| Compound | Space group | Method | Remark | Result |
|---|---|---|---|---|
| NiPt3Si8 | Pm-3m | WC | doubtful | index of refraction n for 589 nm light 3.565; absorption index k at 589 nm 2.120 |
| Cu₃AgIn₅ | I4̄m2 | r2SCAN | - | R at 589 nm 72.43 %; index of refraction n for 589 nm light 1.926; absorption index k at 589 nm 4.402; index of refraction n for 193 nm light 0.636; absorption index k at 193 nm 1.734 |